- Sc4GeN3 in P63/mmc, substitutional tin on the germanium site, 16.7% Sn substitution: r²SCAN DOS within ~0.4 eV of EF 0.188 states/eV per atom